[HSEsol] Cr2AlTaSe6 (R3, No. 146): largest spin moment on one atom = 2.946 μB